First-principles data

rock salt Zn0.67Mg0.33O with S on 2.08% of the anion sites, zero external stress, random alloy modelled by one Zn32Mg16O47S SQS by r²SCAN+rVV10 => mean Bader net atomic charge on zinc 1.31 e, mean Bader net atomic charge on magnesium 1.75 e, mean Bader net atomic charge on oxygen -1.47 e, mean Bader net atomic charge on sulfur -1.03 e